Calculated properties

formula  symmetry  system  method  remark  result
amorphous In-Ga-Zn-O (In:Ga:Zn = 2:1:2)  -  O atom (bonded to 2 In and 1 Zn; 2.97 Å from the defect) at interstitial H (charge +1; as a hydroxyl; nearest metals Zn at 2.5 Å, In at 2.6 Å, In at 2.7 Å, Zn at 2.9 Å and In at 3.1 Å)  r²SCAN  not checked against measurements; a learned potential made the glass; without the cell's charged background, about 0.2 eV higher per unit of positive charge; with the core hole its sign may differ  initial-state ΔBE(O 1s) vs. the O mean in the defect-free film -0.56 eV; defect-induced initial-state shift in the O 1s binding energy of the same atom -0.23 eV
a-InZnO (In:Zn = 5:1)  -  H atom (neighbours Zn at 1.72 Å (which has 4 O), In at 2.05 Å (4 O); nearest O at 2.79 and 2.85 Å) at an O vacancy holding two H (charge 0; as two H on metals; the missing O was bonded to 2 In and 1 Zn; nearest metals Zn at 1.9 Å, In at 2.2 Å, In at 2.4 Å, Zn at 3.2 Å and In at 3.4 Å)  r²SCAN  such values missed their lab check, which had only other elements; a learned potential made the glass; the structure isn't a minimum in HSE06  nuclear quadrupole coupling constant C_Q of ²H 0.039 MHz; asymmetry η<sub>Q</sub> of the quadrupole coupling tensor 0.60
gaseous Hf(NMe2)(OH)3  -  name: (dimethylamido)trihydroxohafnium  binary-encounter-Bethe (BEB) theory on G0W0 levels//ωB97X-D3(BJ)  not checked against measurements  Maxwellian-averaged ionization rate coefficient at an electron temperature of 2 eV 5.7e-16 m³/s; Maxwellian-averaged ionization rate coefficient at an electron temperature of 3 eV 4.2e-15 m³/s; Maxwellian-averaged ionization rate coefficient at an electron temperature of 5 eV 2.6e-14 m³/s; Maxwellian-averaged ionization rate coefficient at an electron temperature of 10 eV 1.3e-13 m³/s
amorphous Al3O3N  -  one N2 molecule, at one cell's lowest site, centred 2.11 Å from the nearest atom of the undisturbed glass, closest contact N to Al 2.33 Å  rev-vdW-DF2 on r2SCAN+rVV10 geometries  not checked against measurements; a learned potential made the glass; for the intact gas, which may also react with the glass  ΔE<sub>sol</sub> (free gas → dissolved state, negative if exothermic) 2.37 eV
rhombohedral AlLaO<sub>3</sub>  -  substitutional N on the O site paired with substitutional Ca on the La site, charge +2  r²SCAN  -  mean QTAIM charge q(O) of 2 atoms 3.4 Å from the centre of the defect -1.58 e; mean QTAIM charge q(O) of 4 atoms 3.6 Å from the centre of the defect -1.56 e; Bader partial charge q on one oxygen atom lying 4.0 Å from the defect center -1.58 e; Bader partial charge q on one oxygen atom lying 4.1 Å from the defect center -1.56 e; Bader partial charge q on one oxygen atom lying 4.5 Å from the defect center -1.57 e
W self-diffusion along the Σ11 (332)[1-10] symmetric tilt grain boundary in bcc W  -  -  RPBE  the same calculation in r2SCAN missed its lab check  activation energy for diffusion along [1-10] (including any defect formation energy) 3.23 eV; activation energy for diffusion along [11-3] (including any defect formation energy) 3.11 eV; change in diffusion activation energy from bulk to boundary (direction of lowest activation energy) -1.76 eV
the aqueous cleavage of the Si-Si bond of SiH2(NH2)-SiH3 (a cluster model of silicon-rich nitride) by HF  -  3 further explicit waters, etchant at 1 mol/L, associative path  LC-ωPBE-D3(BJ)/SMD//B3LYP-D4  this method missed its lab check  G<sub>rel</sub> of the reactant complex (RC) at 25 °C, with the infinitely separated reactants set to zero 4.7 kJ/mol; ΔG<sub>TS1</sub> relative to the sum of the isolated reactants (Si–F bond making, T = 25 °C) 16.6 kJ/mol; relative free energy ΔG of the adduct IM1 at 25 °C (separated reactants taken as zero) -41.5 kJ/mol; relative Gibbs energy of the adduct INT2 (25 °C, separated reactants as zero) 11.4 kJ/mol; ΔG<sub>TS3</sub> relative to the separated reactants, Si-Si cleavage, 25 °C 58.1 kJ/mol; INT3 free energy at 25 °C referenced to infinitely separated reactants (after bond scission, with a new group on the reaction center) 46.1 kJ/mol
initially bare Si-Co-Si-trilayer-terminated CoSi<sub>2</sub>(111) after adsorption of 8.2 Br per nm²  -  reaction 1/2 Br2(g) → Br(surface), 1.10 nm² cell  rev-vdW-DF2//r2SCAN+rVV10  not checked against measurements  avg. reaction energy, zero to current coverage -1.68 eV; mean differential reaction energy over the coverage step from 3.6 per nm² to this coverage -1.73 eV
amorphous InGaZn<sub>4</sub>O<sub>7</sub> with an amorphous Al<sub>2</sub>O<sub>3</sub> overlayer  -  O atom (bonded to 3 Al at 1.76 to 1.83 Å; 3.4 Å from the defect's centre; 4.1 Å into the amorphous Al2O3 from the interface) at an O vacancy with 2 N in place of 2 O beside it (charge 0; 0.7 Å into the amorphous Al2O3 from the interface) in a stack  r2SCAN ΔSCF on HSE06 geometries  atoms' shifts narrowly missed their lab check; one small model of the interface; includes a wider rearrangement of the stack; atoms move off their sites  ΔE<sub>B</sub>(O 1s) referenced to the average line position inside the a-Al<sub>2</sub>O<sub>3</sub> layer without the defect -0.40 eV
the reaction HCOOH* → HCOO* + H* on Ru(10-15) precovered with 1.8 (EtCp) per nm²  -  1.69 nm² cell  r2SCAN+rVV10//rev-vdW-DF2  the same calculation in rev-vdW-DF2 missed its lab check on clean surfaces' barriers; the clean surface's cell may differ in width  coverage-induced shift of the transition-state energy from its clean-surface value, both relative to the gas phase 0.00 eV
an O vacancy with added F near the interface of SiO2 on GaN(1-100)  -  0.7 Å into the amorphous SiO2 from interface 1  HSE  one site in one model; shallow levels aren't counted  lowest-energy charge state over the entire GaN bandgap 1 e
amorphous In<sub>3</sub>GaZn<sub>2</sub>O<sub>8</sub> with an amorphous HfO<sub>2</sub> overlayer  -  Hf atom (bonded to 6 O at 2.00 to 2.33 Å; 2.2 Å from the defect's centre; at the interface) at an O vacancy (charge +2; 0.1 Å into the amorphous HfO2 from the interface) in a stack  PBEsol ΔSCF on HSE06 geometries  atoms' shifts narrowly missed their lab check; one small model of the interface; includes a wider rearrangement of the stack; atoms move off their sites; the frozen core made Hf's shifts 21% too large in test molecules  ΔE<sub>B</sub>(Hf 4f) referenced to the average line position inside the a-HfO<sub>2</sub> layer without the defect 0.22 eV; initial-state term of the Hf 4f XPS chemical shift, measured from the mean peak position within the amorphous HfO<sub>2</sub> layer of the model without the defect 0.21 eV; final-state shift ΔE<sub>FS</sub>(Hf 4f) vs. the mean line inside a-HfO<sub>2</sub> without the defect 0.01 eV
beta-Ga2O3  C2/m  S on O's site next to S on O's site, charge +1, spin 1/2, on the O site with 3 Ga at a mean 1.91 Å and the O site with 3 Ga at a mean 1.91 Å, about Ci symmetry, nucleus: Ga with 5 O at 1.91 to 2.12 Å and 1 S at 2.31 Å, 2.31 Å from the atom with the most spin, mean of 2 alike  PBEsol on HSE06 geometries  this charge is never the stable one  C<sub>Q</sub>(⁶⁹Ga) -12.1 MHz; spin density integrated over the atom's Voronoi cell 0.000 electrons
bare Mo(110)  -  Ru atom (bonded to 5 O, and to 2 Mo of the surface) of intact adsorbed Ru(acac)3, coverage 0.65 per nm²  r2SCAN ΔSCF on r2SCAN+rVV10 geometries  its lab check passed, but had no case like this; partly dissociated, with a bond stretched by over 18%; its calibration, in a metal, may not carry over; at best metastable, as a reacted form is lower; less sure for a transition metal in a compound  BE(Ru 3d5/2) relative to the Fermi edge with single-line experimental calibration 280.33 eV
adsorbed rhenium cluster of 5 atoms on single-layer WS<sub>2</sub>  -  lowest form found, unreacted with the surface  rev-vdW-DF2  the same calculation in r2SCAN+rVV10 missed its lab check; rests on an intact structure that is metastable against reacting with the surface  dissociation energy into adsorbed 3-atom and 2-atom clusters 5.34 eV
Langmuir–Hinshelwood step TiCl<sub>4</sub>* + H* → TiCl<sub>3</sub>* + HCl* on H-precovered (17.1 H per nm²), Al-terminated Al<sub>3</sub>Ti(110)  -  1.4 nm² cell  harmonic transition-state theory on rev-vdW-DF2  this method missed its lab check on clean surfaces' barriers; an adsorbed state may be short-lived; the barrier may be far too high, as the path may not begin at the reactant's lowest pose; the surface itself rearranges; the layer rearranges into a higher form than its reference, and a lower one may exist; the search may have missed a lower arrangement of the layer; may be too fast, as any rise to the separated fragments isn't counted  log10 of the site-normalized forward rate constant in s⁻¹ at unit coverages, 200 °C -12.1; log10 of the site-normalized forward rate constant in s⁻¹ at unit coverages, 300 °C -7.7; log10 of the site-normalized forward rate constant in s⁻¹ at unit coverages, 400 °C -4.6
Al<sub>2</sub>Au  Fm-3m, No. 225  substitutional Na on the Au site  r²SCAN  not checked against measurements  solution energy of Na relative to bulk Na and bulk Au 4.50 eV
the aqueous cleavage of the Sc-O bond of Sc(OH)2(H2O)-OSi(OH)3 (a cluster model of a silicate of Sc) by H2O2 (keeping its O-O bond)  -  3 further explicit waters, etchant at 1 mol/L, a path on which the metal first binds the new group  r2SCAN-D4/SMD//B3LYP-D4  this method missed its lab check; the change with temperature is unreliable; the metal has fewer neighbors than in many solids, so may react far more easily than its film; the metal may hold too few waters; ωB97M-V's barriers on metals are below measured ones; forms with a further bridge, which can be much lower, were left out  log10 of the Eyring rate constant per bond (s⁻¹) at 80 °C and 1 M etchant 5.5
diamond (C)  -  substitutional Be impurity paired with a substitutional As impurity, charge 0, spin 1/2, about C3v symmetry, nucleus: C with 3 C at 1.51 to 1.54 Å and 1 Be at 1.62 Å, 2.49 Å from the atom with the most spin, mean of 3 alike  DD-PBE0 on HSE06 geometries  -  isotropic ¹³C hyperfine coupling constant 30.7 MHz; dipolar ¹³C hyperfine coupling constant T (A∥ = a<sub>iso</sub> + 2T) 13.0 MHz; spin density integrated over the atom's Voronoi cell 0.102 electrons
bare (001) face of tetragonal-phase SrTiO<sub>3</sub>, terminated by a TiO<sub>2</sub> plane  -  etch step *Ti + *OH + HBr(g) → *Ti-Br + H2O(g) (HBr turning OH into H2O, with its Br going to Ti; once the site has reacted with 1 HBr), 1.21 nm² cell  rev-vdW-DF2//r2SCAN+rVV10  not checked against measurements; a barrierless path may exist; a higher saddle may lie on the way; the reference surface relaxed to a lower form  overall activation barrier including product desorption (maximum energy increase from any state to a subsequent one) 0.73 eV
MoP  P-6m2, No. 187  interstitial Ag (Ag<sub>i</sub>) diffusion  r²SCAN  -  Q<sub>B</sub>(Ag, TS) from Bader charge analysis -0.23 e; local magnetic moment on Ag in the transition state 0 Bohr magnetons; relaxation volume at the saddle point 20.7 Å³; closest Ag-P contact in the saddle-point configuration 2.28 Å; closest Ag-Mo contact in the saddle-point configuration 2.48 Å
a-InZnO (In:Zn = 1:2)  -  O atom (bonded to 2 In and 2 Zn; 3.71 Å from the defect) at an O vacancy (charge +2; the missing O was bonded to 2 In and 2 Zn; nearest metals Zn at 1.7 Å, In at 2.2 Å, In at 2.3 Å, Zn at 2.9 Å and Zn at 3.2 Å)  r²SCAN  such values missed their lab check; a learned potential made the glass  ¹⁷O NMR quadrupolar coupling parameter C_Q 1.63 MHz; asymmetry η<sub>Q</sub> of the quadrupole coupling tensor 0.35
hydroxylated hexagonal La<sub>2</sub>O<sub>3</sub>(0001) (10.0 OH/nm²)  -  Si atom (in C3H9Si; bonded to 3 C, and to O of the surface) of reacted SiMe3Cl (split into C3H9Si (on O) and Cl (on La)), coverage 0.83 per nm²  r2SCAN on r2SCAN+rVV10 geometries  one of several forms of this termination; the surface is metastable, as it has a lower form; other products may be lower  Bader charge on Si in the ground state 2.91 e
wurtzite AlN  -  substitutional Be on the Al site paired with substitutional Be on the Al site, charge -1, spin 1/2, about Cs symmetry, nucleus: N with 1 Be at 1.77 Å and 2 Al at 1.88 Å, with the most spin  r2SCAN on HSE06 geometries  in a test radical the isotropic part was over 25% off the all-electron value  ¹⁴N Fermi contact hyperfine constant 43.3 MHz; axial part b of the ¹⁴N hyperfine interaction (A∥ = a<sub>iso</sub> + 2b) 34.9 MHz